## InGaAl2O6 in R3
rSCAN results
remark: doubtful: it includes the strain energy of another functional's geometry
mixing energy relative to GaAlO<sub>3</sub> and InAlO<sub>3</sub> in the R3c structure: 17.86 meV/atom